DFT results

crystal & case & functional & shortest adsorbate–surface C–Mo distance (C of the adsorbate, Mo of the surface) [angstrom] & Bader charge of the adsorbate [e] \\
\hline
Mo(110)-(2×1)-O (0.5 ML, threefold hollow sites) & bis(cyclopentadienyl)ruthenium adsorbed, 1.12 nm² cell & r²SCAN+rVV10 & 3.15 & 0.09 \\